{"formula": "cubic HfRuW", "sg": "F-43m", "xc": "r²SCAN", "magnetic moment [μ_B/atom]": 0.0}
{"formula": "hexagonal BrGdI", "sg": "P6_3mc", "case": "transition: either", "xc": "HSE06 fit to orders, Monte Carlo", "T_ord (fit to magnetic orders in HSE06) [K]": 349}